- monoclinic Ag1 In1 Se3 Zn1 (space group Cm): G0W0@r2SCAN, with spin-orbit coupling where it matters, at 300 K electron DOS effective mass (G0W0) 0.10 m_e
- trigonal Mg1 P2 Zn2 (10-11) surface (space group P-3m1): DFT-r2SCAN surface energy per unit area 0.56 J m⁻²
- rhombohedral gallium(II) sulfide (space group R-3m): DFT-r2SCAN electronic dielectric permittivity ε_el (r2SCAN meta-GGA) 5.82 [experiment: GaS (hexagonal, P63/mmc): electronic permittivity 6.7 (in the basal plane)]
- tetragonal Ge3 Nb1 Ti4 (space group I4/mcm): DFT-r2SCAN heat of formation -0.68 eV per atom
- trigonal BCAO (space group P-3): PBEsol+DMFT at 600 K with no U on the anions photon energy at which an insulator's DMFT absorption coefficient reaches 5 μm⁻¹ 4.0 eV, DMFT absorption coefficient at 633 nm 0.0 per μm, 633 nm optical reflectivity within DMFT 8 %, energy gap of the paramagnetic state in the DFT+DMFT calculation of optical properties 2.7 eV, α_sol (200 nm insulator film, DMFT) 2 %
- Ti5NbC5 (space group Cm), spin-orbit: if heavy: r2SCAN with the coupling to phonons r2SCAN electronic specific heat coefficient γ, including any spin-orbit correction 10.64 mJ/(mol K²)
- monoclinic Ge1 In2 Na2 S6 (space group Cc): DFT-r2SCAN B_0 24 GPa
- orthorhombic Cd2 Mg1 S3 (space group Cmc21): strained cells' levels (r2SCAN, without spin-orbit coupling) deformation potential Ξ of the conduction band 3.5 eV
- ScInO3 (space group R-3): DFT-HSE06 lattice thermal conductivity (LTC) along the highest-LTC direction, HSE06-BTE, 300 K 11.07 W/m-K
- Zr2InN MAX phase: phonons alone in r2SCAN, at 300 K electron mean free path λ (300 K) 6.61 nm
- tetragonal Be1 Cd1 P4 Sn2 (110) surface (space group I-4): r2SCAN+rVV10 surface energy per unit area 0.95 J m⁻²
- tetragonal Ag2 Ge1 Mg1 Te4 (space group I-42m): r2SCAN+rVV10 B_0 45 GPa
- spinel cobalt ferrite: r2SCAN+U largest atomic magnetic moment 4.00 μB, saturation magnetization 1.08 T, magnetic energy difference ΔE = E_other − E_FM (lowest-energy other order) -93 meV per magnetic atom [experiment: saturation magnetisation 0.534 T (spinel, 298 K)]
- MoSi2-type Hf2Cu (001) surface (space group I4/mmm): DFT-r2SCAN surface energy per unit area 1.89 J m⁻²
- Sr3GeO (space group Pnma): DFT-r2SCAN rigidity modulus 36 GPa, E 86 GPa
- rhombohedral Co3 S8 (space group R-3): DFT-r2SCAN rigidity modulus 67 GPa, E 164 GPa